According to r²SCAN ΔSCF on r²SCAN+rVV10 geometries, a surface S atom (bonded to H and Zn, and to O of the adsorbate; donating an H bond to S; 0.2 Å below the adsorbate-free surface's top heavy atom) beside reacted atomic O (turned into OH (with H from the slab, on S)) on zb-ZnS(110) with one H2S per outermost Zn, 1/3 dissociated into SH + H (coverage 0.82 per nm²) (remark: its lab check passed, but had no case like this; the surface is metastable, as it has a lower form; other products may be lower) has a S 2p3/2 initial-state shift vs. the substrate line of 2.43 eV.